Relaxed structures from a DFT study of these cases, among others:
- a bilayer of SnSSe (Se-Sn-S from the bottom) on SnSe2 in AbC AbC stacking; sites lettered from the bottom, anions in capitals, strained to a common lattice
- a bilayer of SnSSe (Se-Sn-S from the bottom) on SnSe2 in AbC BcA stacking; sites lettered from the bottom, anions in capitals, strained to a common lattice
- a bilayer of SnSSe (Se-Sn-S from the bottom) on SnSe2 midway between AbC AbC and AbC BcA stacking; sites lettered from the bottom, anions in capitals, strained to a common lattice
- a bilayer of SnSSe (Se-Sn-S from the bottom) on SnSe2 in AbC CaB stacking; sites lettered from the bottom, anions in capitals, strained to a common lattice
- a bilayer of SnSSe (Se-Sn-S from the bottom) on SnSe2 sliding from AbC AbC to AbC BcA stacking; sites lettered from the bottom, anions in capitals, strained to a common lattice
- a bilayer of SnSSe (Se-Sn-S from the bottom) on SnSe2 with its upper layer shifted 1/6 of the cell's long diagonal from AbC CaB stacking; sites lettered from the bottom, anions in capitals, strained to a common lattice
- a bilayer of SnSSe (Se-Sn-S from the bottom) on SnSe2 with its upper layer shifted 5/12 of the cell's long diagonal from AbC CaB stacking; sites lettered from the bottom, anions in capitals, strained to a common lattice
- a bilayer of SnSSe (Se-Sn-S from the bottom) on SnSe2 with its upper layer shifted 7/12 of the cell's long diagonal from AbC CaB stacking; sites lettered from the bottom, anions in capitals, strained to a common lattice

They can include metastable forms, forms that only their symmetry keeps from distorting, and reference structures, such as a clean host or a free molecule. Many lattices were held, and may come from another functional.

A free-standing sheet (1 S, 3 Se and 2 Sn atoms), relaxed in r2SCAN+rVV10:
6
Lattice="3.2687 -1.8872 0 3.2687 1.8872 0 0 0 24" pbc="T T F"
Se 0 0 6.96
Sn 2.179 0 8.553
Se 4.358 0 10.149
Se 4.358 0 14.016
Sn 0 0 15.605
S 2.179 0 17.04

A free-standing sheet (1 S, 3 Se and 2 Sn atoms), relaxed in r2SCAN+rVV10 with the layers' lateral shift held:
6
Lattice="3.2687 -1.8872 0 3.2687 1.8872 0 0 0 24" pbc="T T F"
Se 0.007 0 7.106
Sn 2.183 0 8.7
Se 4.347 0 10.295
Se 5.458 0 13.87
Sn 1.086 0 15.459
S 3.262 0 16.894

A free-standing sheet (1 S, 3 Se and 2 Sn atoms), relaxed in r2SCAN+rVV10:
6
Lattice="3.2687 -1.8872 0 3.2687 1.8872 0 0 0 24" pbc="T T F"
Se 0 0 7.318
Sn 2.179 0 8.911
Se 4.358 0 10.507
Se 0 0 13.659
Sn 2.179 0 15.248
S 4.358 0 16.682

A free-standing sheet (1 S, 3 Se and 2 Sn atoms), relaxed in r2SCAN+rVV10 with the layers' lateral shift held:
6
Lattice="3.2687 -1.8872 0 3.2687 1.8872 0 0 0 24" pbc="T T F"
Se 6.531 0 7.281
Sn 2.176 0 8.874
Se 4.368 0 10.47
Se 0.536 0 13.695
Sn 2.727 0 15.284
S 4.909 0 16.719

A free-standing sheet (1 S, 3 Se and 2 Sn atoms), relaxed in r2SCAN+rVV10 with the layers' lateral shift held:
6
Lattice="3.2687 -1.8872 0 3.2687 1.8872 0 0 0 24" pbc="T T F"
Se 6.532 0 7.24
Sn 2.177 0 8.833
Se 4.365 0 10.428
Se 1.083 0 13.738
Sn 3.271 0 15.326
S 5.452 0 16.76

A free-standing sheet (1 S, 3 Se and 2 Sn atoms), relaxed in r2SCAN+rVV10 with the layers' lateral shift held:
6
Lattice="3.2687 -1.8872 0 3.2687 1.8872 0 0 0 24" pbc="T T F"
Se 6.536 0 7.248
Sn 2.179 0 8.841
Se 4.36 0 10.435
Se 1.633 0 13.73
Sn 3.813 0 15.318
S 5.994 0 16.752

A free-standing sheet (1 S, 3 Se and 2 Sn atoms), relaxed in r2SCAN+rVV10:
6
Lattice="3.2687 -1.8872 0 3.2687 1.8872 0 0 0 24" pbc="T T F"
Se 0 0 7.271
Sn 2.179 0 8.864
Se 4.358 0 10.458
Se 2.179 0 13.708
Sn 4.358 0 15.295
S 0 0 16.728

A free-standing sheet (1 S, 3 Se and 2 Sn atoms), relaxed in r2SCAN+rVV10 with the layers' lateral shift held:
6
Lattice="3.2687 -1.8872 0 3.2687 1.8872 0 0 0 24" pbc="T T F"
Se 6.534 0 7.092
Sn 2.177 0 8.686
Se 4.365 0 10.281
Se 3.262 0 13.884
Sn 5.45 0 15.473
S 1.093 0 16.907

A free-standing sheet (1 S, 3 Se and 2 Sn atoms), relaxed in rev-vdW-DF2:
6
Lattice="3.288 -1.8983 0 3.288 1.8983 0 0 0 24" pbc="T T F"
Se 0 0 6.971
Sn 2.192 0 8.59
Se 4.384 0 10.212
Se 4.384 0 13.959
Sn 0 0 15.573
S 2.192 0 17.029

A free-standing sheet (1 S, 3 Se and 2 Sn atoms), relaxed in rev-vdW-DF2 with the layers' lateral shift held:
6
Lattice="3.288 -1.8983 0 3.288 1.8983 0 0 0 24" pbc="T T F"
Se 0.01 0 7.126
Sn 2.197 0 8.744
Se 4.369 0 10.366
Se 5.495 0 13.804
Sn 1.091 0 15.419
S 3.279 0 16.874

A free-standing sheet (1 S, 3 Se and 2 Sn atoms), relaxed in rev-vdW-DF2:
6
Lattice="3.288 -1.8983 0 3.288 1.8983 0 0 0 24" pbc="T T F"
Se 0 0 7.37
Sn 2.192 0 8.987
Se 4.384 0 10.609
Se 0 0 13.561
Sn 2.192 0 15.176
S 4.384 0 16.63

A free-standing sheet (1 S, 3 Se and 2 Sn atoms), relaxed in rev-vdW-DF2 with the layers' lateral shift held:
6
Lattice="3.288 -1.8983 0 3.288 1.8983 0 0 0 24" pbc="T T F"
Se 6.565 0 7.324
Sn 2.187 0 8.941
Se 4.399 0 10.563
Se 0.534 0 13.607
Sn 2.744 0 15.222
S 4.942 0 16.676

A free-standing sheet (1 S, 3 Se and 2 Sn atoms), relaxed in rev-vdW-DF2 with the layers' lateral shift held:
6
Lattice="3.288 -1.8983 0 3.288 1.8983 0 0 0 24" pbc="T T F"
Se 6.567 0 7.264
Sn 2.188 0 8.882
Se 4.397 0 10.503
Se 1.085 0 13.667
Sn 3.291 0 15.282
S 5.488 0 16.735

A free-standing sheet (1 S, 3 Se and 2 Sn atoms), relaxed in rev-vdW-DF2 with the layers' lateral shift held:
6
Lattice="3.288 -1.8983 0 3.288 1.8983 0 0 0 24" pbc="T T F"
Se 6.572 0 7.258
Sn 2.192 0 8.875
Se 4.388 0 10.495
Se 1.641 0 13.676
Sn 3.836 0 15.289
S 6.031 0 16.742

A free-standing sheet (1 S, 3 Se and 2 Sn atoms), relaxed in rev-vdW-DF2:
6
Lattice="3.288 -1.8983 0 3.288 1.8983 0 0 0 24" pbc="T T F"
Se 0 0 7.284
Sn 2.192 0 8.9
Se 4.384 0 10.519
Se 2.192 0 13.651
Sn 4.384 0 15.264
S 0 0 16.716

A free-standing sheet (1 S, 3 Se and 2 Sn atoms), relaxed in rev-vdW-DF2 with the layers' lateral shift held:
6
Lattice="3.288 -1.8983 0 3.288 1.8983 0 0 0 24" pbc="T T F"
Se 6.572 0 7.098
Sn 2.189 0 8.717
Se 4.391 0 10.338
Se 3.281 0 13.833
Sn 5.483 0 15.447
S 1.1 0 16.902

A free-standing sheet (1 S, 3 Se and 2 Sn atoms), relaxed in optB86b-vdW:
6
Lattice="3.2817 -1.8947 0 3.2817 1.8947 0 0 0 24" pbc="T T F"
Se 0 0 6.972
Sn 2.188 0 8.591
Se 4.376 0 10.213
Se 4.376 0 13.957
Sn 0 0 15.572
S 2.188 0 17.028

A free-standing sheet (1 S, 3 Se and 2 Sn atoms), relaxed in optB86b-vdW with the layers' lateral shift held:
6
Lattice="3.2817 -1.8947 0 3.2817 1.8947 0 0 0 24" pbc="T T F"
Se 0.01 0 7.125
Sn 2.193 0 8.744
Se 4.361 0 10.366
Se 5.484 0 13.804
Sn 1.089 0 15.419
S 3.272 0 16.875

A free-standing sheet (1 S, 3 Se and 2 Sn atoms), relaxed in optB86b-vdW:
6
Lattice="3.2817 -1.8947 0 3.2817 1.8947 0 0 0 24" pbc="T T F"
Se 0 0 7.363
Sn 2.188 0 8.981
Se 4.376 0 10.603
Se 0 0 13.567
Sn 2.188 0 15.182
S 4.376 0 16.637

A free-standing sheet (1 S, 3 Se and 2 Sn atoms), relaxed in optB86b-vdW with the layers' lateral shift held:
6
Lattice="3.2817 -1.8947 0 3.2817 1.8947 0 0 0 24" pbc="T T F"
Se 6.553 0 7.316
Sn 2.183 0 8.934
Se 4.39 0 10.556
Se 0.533 0 13.614
Sn 2.739 0 15.229
S 4.932 0 16.684

A free-standing sheet (1 S, 3 Se and 2 Sn atoms), relaxed in optB86b-vdW with the layers' lateral shift held:
6
Lattice="3.2817 -1.8947 0 3.2817 1.8947 0 0 0 24" pbc="T T F"
Se 6.555 0 7.258
Sn 2.184 0 8.876
Se 4.387 0 10.497
Se 1.083 0 13.673
Sn 3.285 0 15.288
S 5.477 0 16.742

A free-standing sheet (1 S, 3 Se and 2 Sn atoms), relaxed in optB86b-vdW with the layers' lateral shift held:
6
Lattice="3.2817 -1.8947 0 3.2817 1.8947 0 0 0 24" pbc="T T F"
Se 6.56 0 7.253
Sn 2.187 0 8.871
Se 4.379 0 10.491
Se 1.638 0 13.679
Sn 3.829 0 15.293
S 6.019 0 16.746

A free-standing sheet (1 S, 3 Se and 2 Sn atoms), relaxed in optB86b-vdW:
6
Lattice="3.2817 -1.8947 0 3.2817 1.8947 0 0 0 24" pbc="T T F"
Se 0 0 7.281
Sn 2.188 0 8.898
Se 4.376 0 10.517
Se 2.188 0 13.653
Sn 4.376 0 15.266
S 0 0 16.719

A free-standing sheet (1 S, 3 Se and 2 Sn atoms), relaxed in optB86b-vdW with the layers' lateral shift held:
6
Lattice="3.2817 -1.8947 0 3.2817 1.8947 0 0 0 24" pbc="T T F"
Se 6.56 0 7.097
Sn 2.185 0 8.715
Se 4.382 0 10.337
Se 3.275 0 13.833
Sn 5.472 0 15.448
S 1.098 0 16.903

A free-standing sheet (1 S, 3 Se and 2 Sn atoms), relaxed in LDA:
6
Lattice="3.2324 -1.8662 0 3.2324 1.8662 0 0 0 24" pbc="T T F"
Se 0 0 7.05
Sn 2.155 0 8.647
Se 4.31 0 10.247
Se 4.31 0 13.918
Sn 0 0 15.512
S 2.155 0 16.95

A free-standing sheet (1 S, 3 Se and 2 Sn atoms), relaxed in LDA with the layers' lateral shift held:
6
Lattice="3.2324 -1.8662 0 3.2324 1.8662 0 0 0 24" pbc="T T F"
Se 0.008 0 7.215
Sn 2.16 0 8.811
Se 4.297 0 10.413
Se 5.4 0 13.753
Sn 1.073 0 15.348
S 3.224 0 16.785

A free-standing sheet (1 S, 3 Se and 2 Sn atoms), relaxed in LDA:
6
Lattice="3.2324 -1.8662 0 3.2324 1.8662 0 0 0 24" pbc="T T F"
Se 0 0 7.491
Sn 2.155 0 9.086
Se 4.31 0 10.69
Se 0 0 13.475
Sn 2.155 0 15.073
S 4.31 0 16.509

A free-standing sheet (1 S, 3 Se and 2 Sn atoms), relaxed in LDA with the layers' lateral shift held:
6
Lattice="3.2324 -1.8662 0 3.2324 1.8662 0 0 0 24" pbc="T T F"
Se 6.453 0 7.445
Sn 2.15 0 9.041
Se 4.327 0 10.645
Se 0.523 0 13.52
Sn 2.698 0 15.118
S 4.86 0 16.554

A free-standing sheet (1 S, 3 Se and 2 Sn atoms), relaxed in LDA with the layers' lateral shift held:
6
Lattice="3.2324 -1.8662 0 3.2324 1.8662 0 0 0 24" pbc="T T F"
Se 6.453 0 7.375
Sn 2.151 0 8.971
Se 4.325 0 10.573
Se 1.064 0 13.592
Sn 3.236 0 15.188
S 5.398 0 16.624

A free-standing sheet (1 S, 3 Se and 2 Sn atoms), relaxed in LDA with the layers' lateral shift held:
6
Lattice="3.2324 -1.8662 0 3.2324 1.8662 0 0 0 24" pbc="T T F"
Se 6.459 0 7.365
Sn 2.154 0 8.96
Se 4.316 0 10.56
Se 1.611 0 13.605
Sn 3.772 0 15.199
S 5.931 0 16.635

A free-standing sheet (1 S, 3 Se and 2 Sn atoms), relaxed in LDA:
6
Lattice="3.2324 -1.8662 0 3.2324 1.8662 0 0 0 24" pbc="T T F"
Se 0 0 7.392
Sn 2.155 0 8.986
Se 4.31 0 10.586
Se 2.155 0 13.579
Sn 4.31 0 15.173
S 0 0 16.607

A free-standing sheet (1 S, 3 Se and 2 Sn atoms), relaxed in LDA with the layers' lateral shift held:
6
Lattice="3.2324 -1.8662 0 3.2324 1.8662 0 0 0 24" pbc="T T F"
Se 6.463 0 7.182
Sn 2.153 0 8.778
Se 4.314 0 10.378
Se 3.228 0 13.787
Sn 5.39 0 15.381
S 1.08 0 16.818

A free-standing sheet (1 S, 3 Se and 2 Sn atoms), relaxed in r2SCAN+rVV10 with the layers' lateral shift held:
6
Lattice="3.2687 -1.8872 0 3.2687 1.8872 0 0 0 24" pbc="T T F"
Se 3.265 1.88 7.184
Sn 2.177 -0.004 8.778
Se 4.364 0.01 10.373
Se 1.084 0.462 13.792
Sn 3.27 0.475 15.381
S 5.451 0.478 16.816
